Computed values

When the (331) surface of ScZrRu2 (Fm-3m) is calculated with DFT (r2SCAN), the surface energy γ is 2.46 J m-2.

When BiCu2O4 (Imma, no. 74) is calculated with Meep, on r2SCAN+U, the extinction ratio of the wire grid at 193 nm is 22.8 dB and the WGP transmission T (λ = 193 nm) is 35 %.

We ran r2SCAN, with independent particles on AlB2-type NbB2 (P6/mmm) and found that its film extinction coefficient at 365 nm is 1.83 and its real part of the film's complex refractive index at 365 nm is 1.79.

When the (10-12) surface of Y4AsSe3 (P63/mmc) is calculated with DFT-PBEsol, the surface energy γ is 0.99 J m-2.